Computed values

barium monoxide (BaO) [P6$_{3}$/mmc] | DFT-r2SCAN | ρ$_{calc}$ 5.12 g/cm3 | E$_{coh}$ 5.16 eV per atom [observed: BaO (Fm-3m): cohesive energy = 984 kJ/mol (heats of formation); BaO (cubic, Fm-3m): density = 5.992 g/cm³ (single crystal, 298 K)]
HfCu$_{2}$O$_{3}$ [C2] | DFT-r2SCAN | ρ$_{calc}$ 8.13 g/cm3 | energy above the lowest-energy combination of other phases 79 meV/atom | E$_{coh}$ 5.86 eV per atom
ThZr2Fe9 [R-3m] | DFT-r2SCAN | ρ$_{calc}$ 8.46 g/cm3 | energy above the lowest-energy combination of other phases 4 meV/atom | E$_{coh}$ 5.05 eV per atom | density of states at the Fermi level 0.54 per eV per atom
Co$_{2}$ClF$_{3}$ [P$\bar{1}$] | r2SCAN+U+rVV10 | ρ$_{calc}$ 4.20 g/cm3 | energy above the lowest-energy combination of other phases 49 meV/atom
PmP$_{2}$O$_{6}$Br [P2$_{1}$] | r2SCAN+rVV10 | ρ$_{calc}$ 4.12 g/cm3 | energy above the lowest-energy combination of other phases 45 meV/atom
Rh$_{2}$ZnSiS$_{6}$ [P2$_{1}$/c] | r2SCAN+rVV10 | ρ$_{calc}$ 4.50 g/cm3 | energy above the lowest-energy combination of other phases 78 meV/atom | E$_{coh}$ 4.33 eV per atom
HfMg$_{2}$As [P2/m] | r2SCAN+rVV10 | ρ$_{calc}$ 5.94 g/cm3 | energy above the lowest-energy combination of other phases 91 meV/atom | E$_{coh}$ 3.85 eV per atom | density of states at the Fermi level 0.35 per eV per atom
TiPdS$_{2}$ [P$\bar{1}$] | r2SCAN+rVV10 | ρ$_{calc}$ 5.39 g/cm3 | energy above the lowest-energy combination of other phases 34 meV/atom | E$_{coh}$ 5.02 eV per atom | density of states at the Fermi level 0.37 per eV per atom